{"formula": "Ni atom adsorbed on free-standing defective graphene with a tetravacancy, one C and its first-neighbour shell being absent", "xc": "RPBE on r2SCAN+rVV10 geometries", "remark": "the same calculation in r2SCAN+rVV10 missed its lab check", "binding energy (at its deepest site, against the free atom, positive if bound) [eV]": 3.28, "energy relative to an adatom on the pristine sheet (at its deepest site) [eV]": -2.52}
{"formula": "Cu", "sg": "Fm-3m", "case": "pair of Cl atoms, each substituting for Cu,, 108-site supercell, 4.85 Å apart, on lattice sites 4.37 Å apart, sharing 2 host neighbours", "xc": "DFT (r2SCAN)", "remark": "this method missed its lab check on indium's pairs in Cu and Ag; the interaction reaches far, so further shells and periodic images may matter", "binding energy (positive if they attract) [eV]": -0.079}
{"formula": "one Co atom on a free-standing pristine TiS2 monolayer with the octahedral 1T structure", "xc": "r2SCAN+rVV10", "remark": "this method missed its lab check", "binding energy (at its deepest site, against the free atom, positive if bound) [eV]": 4.22, "energy relative to the free atom (at the transition state for passing through) [eV]": -2.19, "energy relative to bulk Co (at its deepest site) [eV]": 0.67, "energy relative to bulk Co (at the transition state for passing through) [eV]": 2.71}
{"formula": "GaS monolayer, free-standing, with one top-side S point vacancy and one Ga atom", "xc": "rev-vdW-DF2 on r2SCAN+rVV10 geometries", "remark": "the same calculation in r2SCAN+rVV10 missed its lab check; may not be converged", "binding energy (at its deepest site, against the free atom, positive if bound) [eV]": 1.45, "energy relative to the free atom (at the transition state for passing through) [eV]": 0.64, "energy relative to an adatom on the pristine sheet (at its deepest site) [eV]": -0.52, "energy relative to an adatom on the pristine sheet (at the transition state for passing through) [eV]": 1.57}
{"formula": "one Mo adatom on unsupported graphene with a tri-vacancy", "xc": "HSE06+rVV10 on r2SCAN+rVV10 geometries", "remark": "the same calculation in r2SCAN+rVV10 missed its lab check", "binding energy (at its deepest site, against the free atom, positive if bound) [eV]": 7.84, "energy relative to an adatom on the pristine sheet (at its deepest site) [eV]": -7.58}
{"formula": "one Cr atom on a free-standing pristine HfS2 monolayer with the octahedral 1T structure", "xc": "rev-vdW-DF2 on r2SCAN+rVV10 geometries", "remark": "the same calculation in r2SCAN+rVV10 missed its lab check", "binding energy (at its deepest site, against the free atom, positive if bound) [eV]": 2.65}
{"formula": "one Pb atom on a free-standing pristine SnS2 monolayer with the octahedral 1T structure", "xc": "HSE06+rVV10 on r2SCAN+rVV10 geometries", "remark": "the same calculation in r2SCAN+rVV10 missed its lab check; may not be converged", "binding energy (at its deepest site, against the free atom, positive if bound) [eV]": 2.19}
{"formula": "Ru", "sg": "P63/mmc", "case": "interstitial H-H pair, 96-site supercell, 3.47 Å apart, sharing 1 host neighbour, each H beside 6 Ru", "xc": "PBEsol on rescaled r2SCAN geometries", "remark": "not checked against measurements", "binding energy (positive if they attract) [eV]": -0.016}
{"formula": "one Co atom on free-standing monolayer 1H-WSe2 with one W vacancy", "xc": "RPBE on r2SCAN+rVV10 geometries", "remark": "the same calculation in r2SCAN+rVV10 missed its lab check", "binding energy (at its deepest site, against the free atom, positive if bound) [eV]": 6.53, "energy relative to an adatom on the pristine sheet (at its deepest site) [eV]": -5.23}
{"formula": "one Ag atom on a free-standing 1H-MoS2 sheet with an isolated Mo vacancy", "xc": "rev-vdW-DF2 on r2SCAN+rVV10 geometries", "remark": "the same calculation in r2SCAN+rVV10 missed its lab check", "binding energy (at its deepest site, against the free atom, positive if bound) [eV]": 3.15, "energy relative to the free atom (at the transition state for passing through) [eV]": -3.12, "energy relative to an adatom on the pristine sheet (at its deepest site) [eV]": -2.44, "energy relative to an adatom on the pristine sheet (at the transition state for passing through) [eV]": -2.41}
{"formula": "one carbon atom on suspended monolayer 1H-WS2 with a single top-side sulfur vacancy", "xc": "HSE06-D3(BJ) on r2SCAN+rVV10 geometries", "remark": "barely checked against measurements", "binding energy (at its deepest site, against the free atom, positive if bound) [eV]": 7.17}
{"formula": "single Ru atom on freestanding monolayer 1H-WS2 with one W and its six coordinating S atoms removed", "xc": "HSE06+rVV10 on r2SCAN+rVV10 geometries", "remark": "the same calculation in r2SCAN+rVV10 missed its lab check; the empty opening is metastable", "binding energy (at its deepest site, against the free atom, positive if bound) [eV]": 6.77, "energy relative to an adatom on the pristine sheet (at its deepest site) [eV]": -4.55}
{"formula": "Bi single atom + 2 V_Se2 (adjacent columns) in free-standing 1H-WSe2 monolayer", "xc": "rev-vdW-DF2 on r2SCAN+rVV10 geometries", "remark": "the same calculation in r2SCAN+rVV10 missed its lab check", "binding energy (at its deepest site, against the free atom, positive if bound) [eV]": 2.93, "energy relative to the free atom (at the transition state for passing through) [eV]": -0.50, "energy relative to an adatom on the pristine sheet (at its deepest site) [eV]": -2.60, "energy relative to an adatom on the pristine sheet (at the transition state for passing through) [eV]": -0.17}
{"formula": "Al2Cu", "sg": "I4/mcm", "case": "interstitial O paired with Mo substituting for Al, θ phase structure, 96-site supercell, 2.24 Å apart, sharing no host neighbours, O beside 3 Al", "xc": "RPBE on rescaled r2SCAN geometries", "remark": "not checked against measurements; the interaction reaches far, so further shells and periodic images may matter", "binding energy (positive if they attract) [eV]": -0.597}
{"formula": "single Pb atom on freestanding graphene containing a 21.8° tilt grain boundary composed of 5-7 rings", "xc": "r2SCAN+rVV10", "remark": "this method missed its lab check", "binding energy (at its deepest site, against the free atom, positive if bound) [eV]": 0.81, "energy relative to the free atom (at the transition state for passing through) [eV]": 8.99, "energy relative to bulk Pb (at its deepest site) [eV]": 2.30, "energy relative to bulk Pb (at the transition state for passing through) [eV]": 12.09, "energy relative to an adatom on the pristine sheet (at its deepest site) [eV]": -0.33, "energy relative to an adatom on the pristine sheet (at the transition state for passing through) [eV]": 9.46}
{"formula": "one Ta atom on free-standing pristine monolayer 1H-MoS2", "xc": "RPBE on r2SCAN+rVV10 geometries", "remark": "the same calculation in r2SCAN+rVV10 missed its lab check; a lower state that displaces an atom of the sheet isn't counted", "binding energy (at its deepest site, against the free atom, positive if bound) [eV]": 2.53}
{"formula": "one Ga atom on free-standing pristine graphene", "xc": "HSE06+rVV10 on r2SCAN+rVV10 geometries", "remark": "the same calculation in r2SCAN+rVV10 missed its lab check; may not be converged", "binding energy (at its deepest site, against the free atom, positive if bound) [eV]": 1.00, "energy relative to the free atom (at the transition state for passing through) [eV]": 9.50}
{"formula": "one Rh atom on free-standing monolayer h-BN with a single N vacancy", "xc": "RPBE on r2SCAN+rVV10 geometries", "remark": "the same calculation in r2SCAN+rVV10 missed its lab check", "binding energy (at its deepest site, against the free atom, positive if bound) [eV]": 6.64, "energy relative to the free atom (at the transition state for passing through) [eV]": -2.40, "energy relative to an adatom on the pristine sheet (at its deepest site) [eV]": -6.05, "energy relative to an adatom on the pristine sheet (at the transition state for passing through) [eV]": -1.81}
{"formula": "one Mn atom on free-standing monolayer 1H-WSe2 with one W vacancy", "xc": "RPBE on r2SCAN+rVV10 geometries", "remark": "the same calculation in r2SCAN+rVV10 missed its lab check", "binding energy (at its deepest site, against the free atom, positive if bound) [eV]": 7.12, "energy relative to the free atom (at the transition state for passing through) [eV]": -6.93, "energy relative to an adatom on the pristine sheet (at its deepest site) [eV]": -7.20, "energy relative to an adatom on the pristine sheet (at the transition state for passing through) [eV]": -7.02}
{"formula": "one Y atom on a free-standing 1H-WS2 sheet with an isolated W vacancy", "xc": "r2SCAN+rVV10", "remark": "this method missed its lab check", "binding energy (at its deepest site, against the free atom, positive if bound) [eV]": 10.44, "energy relative to the free atom (at the transition state for passing through) [eV]": -6.75, "energy relative to bulk Y (at its deepest site) [eV]": -6.11, "energy relative to bulk Y (at the transition state for passing through) [eV]": -2.41, "energy relative to an adatom on the pristine sheet (at its deepest site) [eV]": -8.46, "energy relative to an adatom on the pristine sheet (at the transition state for passing through) [eV]": -4.77}
{"formula": "Al", "sg": "Fm-3m", "case": "defect pair of interstitial nitrogen and off-center fluorine substituting for aluminum, 108-site supercell, 2.74 Å apart, sharing 1 host neighbour, F beside 3 Al, N beside 4 Al", "xc": "RPBE on rescaled r2SCAN geometries", "remark": "not checked against measurements; takes r2SCAN's k-mesh correction, which is too large for this functional; may include binding to the vacancy beside F; the interaction reaches far, so further shells and periodic images may matter", "binding energy (positive if they attract) [eV]": 0.317}
{"formula": "one Co atom on free-standing nanoporous graphene with a H-terminated one-ring pore (6 C atoms removed, 6 rim atoms each bonded to one H)", "xc": "RPBE on r2SCAN+rVV10 geometries", "remark": "the same calculation in r2SCAN+rVV10 missed its lab check", "binding energy (at its deepest site, against the free atom, positive if bound) [eV]": 0.66, "energy relative to the free atom (at the transition state for passing through) [eV]": 0.14, "energy relative to an adatom on the pristine sheet (at its deepest site) [eV]": -0.52, "energy relative to an adatom on the pristine sheet (at the transition state for passing through) [eV]": 0.28}
{"formula": "one Sc atom on free-standing pristine monolayer 1H-MoSe2", "xc": "HSE06+rVV10 on r2SCAN+rVV10 geometries", "remark": "the same calculation in r2SCAN+rVV10 missed its lab check; a lower state that displaces an atom of the sheet isn't counted", "binding energy (at its deepest site, against the free atom, positive if bound) [eV]": 1.61}
{"formula": "single Sn atom on suspended single-layer 1T-TiS2 with one V_S in the top face", "xc": "RPBE on r2SCAN+rVV10 geometries", "remark": "the same calculation in r2SCAN+rVV10 missed its lab check", "binding energy (at its deepest site, against the free atom, positive if bound) [eV]": 2.57, "energy relative to the free atom (at the transition state for passing through) [eV]": 0.62, "energy relative to an adatom on the pristine sheet (at its deepest site) [eV]": 0.32, "energy relative to an adatom on the pristine sheet (at the transition state for passing through) [eV]": 3.51}